crystal  symmetry  system  method  result
NbMoPt$_2$Al$_4$  Pmm2  neutral point defect Vac$_{\mathrm{Pt}}$ (next to 6 Al, 2 Mo, 2 Nb and 2 Pt), 32 atoms per supercell  v2-sregTM  DOS within ~0.4 eV of E$_F$ 0.554 states/eV per atom
(1 0 0)-oriented In$_4$GaP$_2$As$_3$ surface  C2  9.3 Å thick  HISS  calculated min. direct gap 1.776 eV